First-principles data

the reaction Ni(iPr-amd)2* → Ni(CH3CH(CH3)NC(CH2)NCH(CH3)CH3)(iPr-amd)* + H* on Ni/Si-terminated NiSi(111) precovered with 3.9 CH3 per nm², 1.54 nm² cell, iPr-amd: N,N'-diisopropylacetamidinate / rev-vdW-DF2 (remark: this method missed its lab check on clean surfaces' barriers; an adsorbed state may be short-lived; the surface itself rearranges; the layer rearranges into a higher form than its reference, and a lower one may exist) / forward barrier Ea,fwd, referenced to the adsorbed reactant: 1.48 eV
Co in Fm-3m, freestanding NW (wire axis ∥ [110], D = 0.87 nm), 14 atoms/cell, 300 K, I ∥ wire axis / GGA-PBEsol (remark: not checked against measurements; a lower magnetic state may have been missed) / ballistic conductance Gb with EF shifted by -0.2 eV: 12.3 G₀ / ballistic conductance Gb with EF shifted by -0.1 eV: 11.3 G₀ / ballistic conductance Gb with EF shifted by +0.1 eV: 10.5 G₀ / ballistic conductance Gb with EF shifted by +0.2 eV: 11.9 G₀